Simulation summary

crystal & space group & case & method & remark & result \\
\hline
Li$_{3}$Cs$_{3}$P$_{2}$ & No. 166 & - & HSE & - & calculated smallest direct gap 2.371 eV \\
Ga$_{6}$Sr$_{4}$O$_{12}$Te & No. 217 & - & r²SCAN & doubtful & orientationally averaged effective hole mass (harmonic average) 6.017 m_e \\
NbCrSr$_{2}$O$_{6}$ & No. 12 & under 2 GPa pressure & r²SCAN & not the ground state & maximum site-projected spin moment 2.473 Bohr magnetons \\
MoTiN$_{2}$ & No. 149 & - & HSE & - & calculated band-gap energy 0.00 eV \\
Ga$_{4}$InAs$_{5}$ & No. 160 & - & HSE & without LO-TO splitting & highest-frequency Γ mode without LO–TO splitting 278 cm^-1 \\
Au$_{2}$YGe$_{2}$ & No. 139 & under 6 GPa pressure & HSE & - & min. optical phonon freq. at Γ (imag. as negative) 47.52 cm^-1 \\
RbO$_{3}$Cl & No. 11 & - & PBE0-1/3 & - & calculated band-gap energy 9.11 eV \\
Rh$_{3}$Au & No. 187 & - & PET-OMat-S (machine-learned potential) & - & min. optical phonon freq. at Γ (imag. as negative) 40.18 cm^-1 \\